First-principles data

With RPBE ΔSCF on r2SCAN+rVV10 geometries, we obtain for a Si atom (in H9NSi3; bonded to 4 H and N, and to N of the surface) of reacted trisilylamine (rearranged) on bare TiN(100) (coverage 0.86 per nm²) (remark: not checked against measurements; other products may be lower) a vacuum-referenced Si 2p3/2 BE shift (adsorbate-free substrate's work function added) from the gas-phase SiH<sub>3</sub>(NSi<sub>2</sub>H<sub>6</sub>) value for Si with bonds to 3 H and N of -3.09 eV.